First-principles data

compound, symmetry, case, theory, remark, result
In2BiSe, R-3m, -, hybrid DFT (HSE06), doubtful, density of states within about 0.2 eV of the Fermi level 0.311 states/eV per atom
GdTiO3, P63/mmc, -, PBEsol+SOC, -, "density of states within about 0.2 eV of the Fermi level 0.773 states/eV per atom; largest spin moment on one atom 6.663 μB; largest orbital moment on one atom, in size 0.117 μB"
Zn2InSb2, P-3m1, -, rMS-RPBEl, -, density of states within about 0.2 eV of the Fermi level 0.323 states/eV per atom
Sr2AgTl, P21/m, constrained to the Sr2AgAl lattice, DFT (r2SCAN), -, density of states within about 0.2 eV of the Fermi level 0.579 states/eV per atom
ZrTa2SiC4, R3m, -, r²SCAN-L, -, density of states within about 0.2 eV of the Fermi level 0.202 states/eV per atom
MgTaIr2, Fm-3m, -, DFT-PBEsol, -, density of states within about 0.2 eV of the Fermi level 0.920 states/eV per atom; mean Fermi velocity 3.158 10⁵ m/s
Ti2SiSbTe2, P-4m2, constrained to the Ti2SiAsTe2 lattice, r²SCAN+rVV10, -, density of states within about 0.2 eV of the Fermi level 0.406 states/eV per atom
Cr3Au5, Cmmm, +1.5% biaxial strain in the (001) plane, DFT-PBEsol, not the ground state, "density of states within about 0.2 eV of the Fermi level 0.806 states/eV per atom; spin polarisation near the Fermi level 46.04 %; largest spin moment on one atom 3.592 μB; energy relative to the unstrained cell 3.520 meV/atom; mean in-plane stress, positive in tension 2.265 GPa"
Cs2VBr4I2, I4/mmm, -, PBEsol+SOC, "doubtful: the cells may be in different spin or electronic states, so their differences needn't come from the stated change", density of states within about 0.2 eV of the Fermi level 0.810 states/eV per atom
Sc4As3S, Cmmm, constrained to the Sc4P3S lattice, DFT (r2SCAN), -, density of states within about 0.2 eV of the Fermi level 0.209 states/eV per atom
W3Co2Al3, P-62m, -2.4% biaxial strain in the (11-20) plane, HISS, -, "density of states within about 0.2 eV of the Fermi level 0.386 states/eV per atom; energy relative to the unstrained cell 15.27 meV/atom; mean in-plane stress, positive in tension -6.970 GPa"
ZrGe2 (zirconium digermanide), P6222, -, hybrid DFT (HSE06), -, density of states within about 0.2 eV of the Fermi level 0.334 states/eV per atom; shear modulus (Hill average) 97.35 GPa; Young's modulus (Hill average) 231.6 GPa; elastic constant C11 259.4 GPa; elastic constant C12 48.40 GPa; elastic constant C13 43.18 GPa
MnAgGa2Te4, I-42m, -, DFT (r2SCAN), -, density of states within about 0.2 eV of the Fermi level 0.335 states/eV per atom; spin polarisation near the Fermi level -35.75 %; elastic constant C11 53.06 GPa; elastic constant C12 31.12 GPa; elastic constant C13 34.47 GPa; elastic constant C33 45.61 GPa
ordered TiS1.5Te0.5, P3m1, at a pressure of 4 GPa, r²SCAN+rVV10, -, density of states within about 0.2 eV of the Fermi level 0.313 states/eV per atom
LuCoAl2, Cmcm, -, DFT (r2SCAN), -, density of states within about 0.2 eV of the Fermi level 0.636 states/eV per atom; shear modulus (Hill average) 58.09 GPa; Young's modulus (Hill average) 147.1 GPa; Poisson's ratio (Hill average) 0.266; longitudinal speed of sound in a polycrystal 5.043 km/s; transverse speed of sound in a polycrystal 2.847 km/s
CaCrCoC2, I-4m2, -, PBEsol+SOC, -, "density of states within about 0.2 eV of the Fermi level 0.719 states/eV per atom; largest spin moment on one atom 0.522 μB; largest orbital moment on one atom, in size 0.007 μB"
Sc4RhCu2In, R-3m, -, SG4, -, density of states within about 0.2 eV of the Fermi level 0.672 states/eV per atom
RbIn2TiCl6, R3, -, MS-B86bl, -, density of states within about 0.2 eV of the Fermi level 0.495 states/eV per atom; spin polarisation near the Fermi level 100 %; largest spin moment on one atom 0.930 μB
MgCo6GaC2, Fm-3m, spin-unpolarized, DFT (r2SCAN), -, density of states within about 0.2 eV of the Fermi level 0.785 states/eV per atom; energy relative to the ferromagnetic start 73.94 meV per Co atom
Mn3Pd, I4/mmm, constrained to the Mn3Co lattice, DFT-PBEsol, -, density of states within about 0.2 eV of the Fermi level 1.231 states/eV per atom
FePt6Ni, P4/mmm, "+2% biaxial strain in the (001) plane, other dimensions held", WC, -, density of states within about 0.2 eV of the Fermi level 1.175 states/eV per atom; largest spin moment on one atom 3.236 μB
WBO4, I-4, -, DFT-PBEsol, -, density of states within about 0.2 eV of the Fermi level 0.671 states/eV per atom
Hf6SnBi2, P-62m, "+3% uniaxial strain along [0001], other dimensions held", hybrid DFT (HSE06), -, density of states within about 0.2 eV of the Fermi level 0.299 states/eV per atom
Co4Ga3Sn, P4/mmm, -, DFT (r2SCAN), -, density of states within about 0.2 eV of the Fermi level 0.528 states/eV per atom